First-principles data

crystal; space group; case; method; remark; result
KNiV2O7; P2/c; -; PBE+U; -; "cell parameter a 8.226 Å; b 4.933 Å; c lattice constant 6.935 Å; conventional unit cell angle β 101.0 deg"
Ru5Ni3; Pmm2, No. 25; -; PET-OMat-S (machine-learned potential); -; lowest q = 0 optical phonon frequency ν_opt (minus sign if imaginary) 95.53 cm⁻¹
indium(II) telluride; C2/m, No. 12; keeping the InSe lattice; PET-MAD-S 1.6+D3(BJ) (machine-learned potential); without LO-TO splitting; top zone-centre optical mode 237 cm⁻¹
tin antimonide; P-6m2, No. 187; -; rSCAN; doubtful: it includes the strain energy of another functional's geometry; heat of formation 0.29 eV/atom
Mg7ZnO8; Cmmm, No. 65; -; HSE03; -; computed minimum vertical band gap 5.530 eV
AgCdFeF6; P321; -; PBE+U; -; heat of formation -2.28 eV/atom
Al5P2As3; R3m; -; PBEsol; -; "ρ 3.203 g cm⁻³; avg. NN distance rNN 2.407 Å; cell parameter a 3.954 Å; mean distance between the aluminum site and the 4 closest atoms 2.422 Å"
HfTiS4; P-4m2, No. 115; -; HSE03; -; computed minimum vertical band gap 0.959 eV
W2Se3Te; P3m1, No. 156; biaxial ε∥ = +0.5%, (0001) plane; rev-vdW-DF2; -; "cell parameter a 3.376 Å; c lattice constant 13.32 Å; ρ 9.252 g cm⁻³; avg. NN distance rNN 2.585 Å; minimum first-shell distance around Te 2.721 Å; distance from Te to its farthest first-shell neighbor 2.721 Å"
TaNb4C5; R-3m; +3% biaxial strain in the (0001) plane; PBE; -; strain along the (0001) plane normal -2.110 %
TaSnS2; P63/mmc, No. 194; biaxial ε∥ = +2%, (0001) plane; PET-MAD-S 1.6 (machine-learned potential); -; "E_strained − E_unstrained 9.870 meV atom⁻¹; mean in-plane normal stress in the tension-positive convention 3.655 GPa"
Rh3Si2Se2; R-3m; -; PBE; doubtful: it includes the strain energy of another functional's geometry; heat of formation -0.19 eV/atom